{"formula": "(110) half-Heusler TaIrGe surface", "case": "10.5 Å thin film", "xc": "HSE12s", "remark": "doubtful", "WF [eV]": 4.51}
{"formula": "Co3CuAl", "sg": "P2/m", "xc": "vdW-DF", "net spin moment [μ_B/atom]": 0.72}